Crystal & Symmetry & Case & Theory & Remark & Result \\
\hline
fragmentation of surface-bound SiH$_3$N(C(CH$_3$)(NCH(CH$_3$)$_2$))(CH(CH$_3$)$_2$) into surface-bound SiH$_2$N(C(CH$_3$)(NCH(CH$_3$)$_2$))(CH(CH$_3$)$_2$) and one H adatom on silicon-terminated NiSi$_2$(111) & - & - & r2SCAN+rVV10//rev-vdW-DF2 & the same calculation in rev-vdW-DF2 missed its lab check; a lower, chelated state may have been missed & activation barrier relative to the adsorbed reactant 0.66 eV \\
the second transition state in the aqueous cleavage of the Si-O bond of Si(OH)3-OTi(OH)3 (a cluster model of a silicate of Ti) by HF & - & 3 further explicit waters, etchant at 1 mol/L, associative path; at this point: Si-O breaks & ωB97M-V/SMD//B3LYP-D4 & - & Si-O WBO (bond to leaving group) 0.27; q$_{IAO}$(central Si) 1.93 e; partial charge on the leaving oxygen from intrinsic atomic orbital analysis -0.69 e \\
α-cristobalite SiO$_2$(101) surface with 4.9 single silanol groups per nm² & - & band of the Si-O stretch of OH bonded to Si (mixed with the motion of the slab's own bonds; 2 modes per cell) at the reacting site after the step O-HfCl3* + tBuOH → O-HfCl2(OtBu)* + HCl (earlier: HfCl4 binds at O-H and loses Cl as HCl), 1.6 nm² cell & r2SCAN+rVV10 & the product may have lower forms & average length of the stretching bonds 1.613 Å; Cartesian force constant of the bonded pair projected onto the bond axis 29.0 eV/Å²; band composition (share of the assigned motion) 78 % \\
amorphous In-Ga-Zn oxide (In:Ga:Zn = 1:4:1) & - & O atom (bonded to 3 Ga and 1 Zn at 1.96 to 2.01 Å), defect-free, quenched sample 5 & r2SCAN & such values missed their lab check; a learned potential made the glass & ¹⁷O quadrupolar coupling constant C_Q -2.81 MHz; η$_Q$ 0.12 \\
H/Ge(110) (H-capped everywhere but the reacting site) & - & band of the Ge-Si stretch of SiH bonded to two Cl and Ge (one mode per cell) at the reacting site after the step SiH2Cl2(g) → SiHCl2* + H* (at two bonded surface atoms (bare Ge and bare Ge)), 1.4 nm² cell & rev-vdW-DF2 & not checked against measurements; the product may have lower forms & infrared intensity per cell for polarization perpendicular to the surface 0.3 km/mol \\
reaction Si2H6* → 2 SiH3* on Si-terminated PtSi(011) (axes b < a < c) precovered with 5.1 F per nm² & - & 1.58 nm² cell & RPBE//rev-vdW-DF2 & it may split as it lands; only an estimate, as no saddle converged; the reactant is unbound in this method, so this means little & activation barrier relative to the adsorbed reactant 2.34 eV \\
bimolecular gas-phase abstraction step F + Al(C$_2$H$_5$)$_3$ → Al(CH$_3$CH)(C$_2$H$_5$)$_2$ + HF & - & - & transition-state theory with Eckart tunneling on r2SCAN-D4//ωB97X-D3(BJ) & in ωB97M-V at 300 °C it's limited by collisions, so only an upper bound; overstated, as the saddle lies below the reactants; the pair may be trapped as a complex & log10 of the high-pressure-limit rate constant (cm³ molecule⁻¹ s⁻¹) at 100 °C -9.3; log10 of the high-pressure-limit rate constant (cm³ molecule⁻¹ s⁻¹) at 200 °C -9.2; log10 of the high-pressure-limit rate constant (cm³ molecule⁻¹ s⁻¹) at 300 °C -9.2; log10 of the high-pressure-limit rate constant (cm³ molecule⁻¹ s⁻¹) at 400 °C -9.1 \\
amorphous In-Zn oxide (In:Zn = 5:1) & - & O atom (bonded to 3 In; 3.38 Å from the defect) at an O vacancy (charge +2; the missing O was bonded to 2 In and 2 Zn; nearest metals Zn at 2.3 Å, In at 2.4 Å, In at 2.4 Å, Zn at 2.7 Å and In at 3.8 Å) & r2SCAN & not checked against measurements; a learned potential made the glass; without the cell's charged background, about 0.2 eV higher per unit of positive charge; with the core hole its sign may differ & initial-state O 1s binding energy relative to the average for oxygen in the defect-free film -0.23 eV; initial-state oxygen 1s core-electron binding energy minus that of the same atom without the defect 0.18 eV \\
m-zirconium(IV) oxide & - & $\mathrm{La_{Zr}}$-$\mathrm{N_{O}}$ complex, charge +1, spin 1/2, on the O site with 3 Zr at a mean 2.09 Å, about C1 symmetry, nucleus: O with 3 Zr at 2.08 to 2.12 Å, 2.7 Å from the atom with the most spin & HSE06 & - & p-projected spin magnetization within the atom's PAW sphere 0.023 electrons \\
Al(CH3)Cl2 adsorbed on Al/Cu-terminated θ-CuAl2(101) & - & - & detailed balance with unit sticking on rev-vdW-DF2 & this method missed its lab check on binding energies & log10(k$_{des}$/s⁻¹) at 200 °C 2.6; log10(k$_{des}$/s⁻¹) at 300 °C 5.0; log10(k$_{des}$/s⁻¹) at 400 °C 6.7 \\
a-In-Ga-O (cation ratio In:Ga = 2:1) & - & In atom (bonded to 6 O at 2.14 to 2.32 Å), defect-free, quenched sample 5 & r2SCAN & such values missed their lab check, which had only other elements; a learned potential made the glass; the sign means little, as η is near 1 & nuclear quadrupole interaction constant C_Q(¹¹⁵In) 84 MHz; η$_Q$ 0.96 \\
the gas-phase abstraction Rh(Me-amd)(CO)2 + CH3 → Rh(CH3NC(CH3)NCH2)(CO)2 + CH4 & - & Me-amd: N,N'-dimethylacetamidinate & transition-state theory with Eckart tunneling on PBE0-D3(BJ)//ωB97X-D3(BJ) & not checked against measurements & log10 of the high-pressure-limit rate constant (cm³ molecule⁻¹ s⁻¹) at 100 °C -15.0; log10 of the high-pressure-limit rate constant (cm³ molecule⁻¹ s⁻¹) at 200 °C -14.7; log10 of the high-pressure-limit rate constant (cm³ molecule⁻¹ s⁻¹) at 300 °C -14.4; log10 of the high-pressure-limit rate constant (cm³ molecule⁻¹ s⁻¹) at 400 °C -14.2 \\
cubic boron nitride & - & $\mathrm{Sr_{B}}$, with the pure elements as reservoirs & r2SCAN with HSE06 band edges & not converged with the cell's size; not checked against measurements & defect formation energy at mid-gap 14.56 eV; equilibrium charge state for a mid-gap Fermi level -1 e \\
reaction Ni(iPr-amd)2* → Ni(CH3CH(CH2)NC(CH3)NCH(CH3)CH3)(iPr-amd)* + H* on Al/Ni-terminated NiAl(110) precovered with 21.9 Ni per nm² & - & 1.64 nm² cell, iPr-amd: N,N'-diisopropylacetamidinate & harmonic transition-state theory on RPBE//rev-vdW-DF2 & may include the slab's own magnetism; the barrier may be far too high, as the path may not begin at the reactant's lowest pose; the surface itself rearranges; the program warned about an electronic state; may be too fast, as any rise to the separated fragments isn't counted & log10(k$_1$/s⁻¹), forward step, T = 200 °C -1.0; log10(k$_1$/s⁻¹), forward step, T = 300 °C 1.4 \\
hafnium(IV) silicate (HfSiO$_4$) & I4$_1$/amd, tetragonal & $\mathrm{Y_{Hf}}$, charge 0, spin 1/2, about C1 symmetry, nucleus: Hf with 8 O at 2.04 to 2.29 Å, 2.11 Å from the atom with the most spin & HSE06 & the defect's images may have set the spin's place & atomic spin population (Voronoi partitioning) -0.013 electrons; s-projected spin magnetization within the atom's PAW sphere -0.001 electrons; p-projected spin magnetization within the atom's PAW sphere -0.001 electrons; d-orbital spin population in the atom's PAW sphere -0.013 electrons \\
TiN(001)/a-Al$_2$O$_3$/TiN(001) MIM structure & - & added O atom (bonded to 2 Al at 1.86 to 1.91 Å and 1 Ti at 1.97 Å; 1.9 Å into the amorphous Al2O3 from the electrode's outer plane) at interstitial O (1.9 Å into the amorphous Al2O3 from the electrode's outer plane) in a stack & PBEsol ΔSCF on r2SCAN geometries & atoms' shifts narrowly missed their lab check; one small model of the interface; the stack has a lower, rebuilt form; includes a wider rearrangement of the stack; the oxide's binding energies are probably too high & O 1s BE (vs. E$_F$, calibrated to one measured line) 530.60 eV \\
hydroxylated bixbyite In2O3(111), with 3.4 bridging OH per nm² & - & reaction OH* + phenol → OPh* + H2O (surface group's replacement), 1.78 nm² cell & RPBE//r2SCAN+rVV10 & not checked against measurements; no saddle was found; the barrier from the intact adsorbed state is unknown; the product isn't quite the equation's & overall activation energy, largest rise from any state to a later one, with desorption included 0.43 eV \\
Mg3CdTe4 & P-43m & Se on Te's site, an ordered alloy, with the pure elements as reservoirs & rev-vdW-DF2 with HSE06 band edges & not checked against measurements & defect formation energy at mid-gap -0.66 eV; equilibrium charge state for a mid-gap Fermi level 0.00 e \\
gallium monophosphide (GaP) & F$\bar{4}$3m, cubic & PKA on the P sublattice, bonded to 4 Ga, 144-atom cell at 0 K, kicked along [0.75 0.4 1], 54° from pointing at a bonded neighbour, on a line that passes 1.3 Å from the P atom 3.6 Å ahead, one trajectory after a recoil of 14.3 eV & RPBE on r2SCAN geometries & not checked against measurements & trajectory's peak potential energy above that of the defect-free crystal 11.15 eV \\
atomic Co adsorbed on Co/Si-terminated CoSi(100) precovered with 15.4 Si per nm² & - & 1.56 nm² cell & RPBE//rev-vdW-DF2 & the same calculation in rev-vdW-DF2 missed its lab check on clean surfaces; the surface itself rearranges; the layer is metastable; the clean surface's cell may differ in width & shift in adsorption energy vs. the clean surface (positive if weaker) -2.15 eV \\
second transition state of Si-Ge bond rupture in the wet etching of SiGe by aqueous HF$_2$⁻ (cluster model Si(OH)$_3$-Ge(SiH$_3$)$_3$) & - & 3 further explicit waters, etchant at 1 mol/L, associative path; at this point: Si-Ge breaks & B3LYP-D4/C-PCM & - & Si–Ge distance to the leaving group 2.934 Å; unsigned wavenumber of the imaginary mode 63 1/cm \\
calcium difluoride (CaF$_2$) & Fm$\bar{3}$m, cubic & Cr hopping between interstitial positions, path: the lowest for long-range travel, charge +1 & PBEsol & depends on the cell's size; the supercell may bias an open shell's anisotropy; not checked against measurements & minimum eigenvalue of ΔP$_{ij}$ = P$_{ij}$(saddle) − ⟨P$_{ij}$(ground state)⟩, averaged over orientations, P being the elastic dipole tensor (positive for expansion) 0.4 eV; middle principal value of the elastic dipole difference between the transition state and the orientational average of the ground state, positive for expansion 7.1 eV; largest eigenvalue of ΔP$_{ij}$ = P$_{ij}$(saddle) − ⟨P$_{ij}$(ground state)⟩ averaged over orientations (positive for lattice expansion) 13.4 eV \\
beta-trisilicon tetranitride & P6$_3$/m, hexagonal & $\mathrm{V_{N}}$-$\mathrm{H_{i}}$ complex, on the N site with 3 Si neighbours at a mean 1.74 Å, net spin 0 μB at charge 0 and 1 μB at charge -1, in a metastable form at charge 0 & HISS & one charge is never the lowest (negative U); such values missed their lab check & vertical emission energy for radiative electron capture at charge state 0 0.60 eV; E$_{abs}$ for electron photoemission to the conduction band from q = -1 (vertical) 3.67 eV; vertical PL energy, valence band hole captured by the defect at q = -1 2.95 eV; E$_{abs}$ for hole photoemission to the valence band from q = 0 (vertical) 6.02 eV \\
nickel monosilicide (NiSi) & Pnma, orthorhombic & V_Si–C complex, C next to 5 Ni, including the vacancy's formation, C taken from diamond, removed Si referred to the pure element & r2SCAN+rVV10 on rescaled r2SCAN geometries & not checked against measurements & solution energy E$_{sol}$ excluding zero-point energy 3.37 eV \\
AlN(10$\bar{1}$0) with 1 ML OH atop surface Al and 1 ML H atop surface N (one per site) & - & band of the symmetric C-H stretch of CH3 bonded to N (5 modes per cell) at the reacting site after the step O-H* + Hf(NMe2)4 → O-Hf(NMe2)3* + HNMe2, 0.9 nm² cell & PBEsol & the product may have lower forms & average length of the stretching bonds 1.115 Å \\
amorphous multicomponent oxide with In, Ga and Zn cations in a mole ratio of 10:1:1 & - & In atom (bonded to 5 O and 1 H; to 5 O without the defect; 2.12 Å from the defect) at interstitial H (charge -1; as H on metal; nearest metals In at 1.9 Å, In at 2.1 Å, Ga at 2.3 Å, Ga at 2.6 Å and In at 2.8 Å) & HSE06 on r2SCAN geometries & such values missed their lab check, which had only other elements; a learned potential made the glass; usually not the lowest form at this charge & nuclear quadrupole interaction constant C_Q(¹¹⁵In) -223 MHz \\
free-standing (210) slab of antipolar orthorhombic (Pbca) Hf$_{0.5}$Zr$_{0.5}$O$_2$ with 8 cation layers & - & indexed on a 10.0 × 5.2 × 5.1 Å cell, Hf and Zr in alternate planes, with 3 H2O taken up on each face per 73 Å² cell & r2SCAN+rVV10 & not checked against measurements & total energy referenced to the bulk monoclinic (P21/c) crystal and isolated H$_2$O molecules at T = 0 K 209.9 meV per cation; energy of the parent bulk crystal relative to the bulk monoclinic (P21/c) phase 22.0 meV per cation \\
substitutional defect Fe_Hf in an unsupported 1T-HfSe$_2$ sheet one monolayer thick & - & - & HSE06 & a carrier spreads over the cell; such sites, shapes and spins missed their lab check & distance from Fe to the nearest Se atom, charge state q = 0 2.63 Å; Bader charge on Fe (q = 0) 1.24 e \\
Ru at the Σ7 (321)[-111] symmetric tilt grain boundary in bcc Mo & - & substituting for Mo, 5.38 solute atoms per nm² & PBEsol + Landauer transport & the same calculation in r2SCAN missed its lab check on pure metals' clean boundaries; the solute changed the boundary's structure; may not be converged & RA_doped − RA_clean 0.126 fΩ m²; area-normalized resistance 0.865 fΩ m²; mean reflection coefficient for electrons 51.6 %; ballistic Landauer conductance per unit area 0.5963 ×10¹⁵ S/m² \\
aqueous complex formation ([Ge(H$_2$O)$_4$]^2+ + H$_2$PO$_4$^- = [Ge(H$_2$PO$_4$)(H$_2$O)$_3$]^+ + H$_2$O) & - & ligand, in any protonation state: phosphate & ωB97M-V/SMD//B3LYP-D4 with no outer waters & this method missed its lab check; the method's mean absolute error on like measurements is 9.3 log units & binding constant expressed as log10 K at 25 °C 12.3; standard free energy of reaction (ΔG°_r, 25 °C) -70.2 kJ mol⁻¹ \\
interstitially incorporated Na in amorphous Ta$_4$N$_5$ & - & relaxed from the largest voids, mean over sites & PBEsol on r2SCAN geometries & not checked against measurements; a learned potential made the glass; the glass settled further at some sites; an estimate, as the glass settled further at some sites & E$_{sol}$ (ref. bulk Na) 0.14 eV \\
Li substituted at the Ru position in non-crystalline Ru$_{70}$Ta$_{30}$ & - & mean over sites & PBEsol on r2SCAN geometries & not checked against measurements; a learned potential made the glass & E$_{sub}$ (vs. bulk Li and bulk Ru) 0.56 eV \\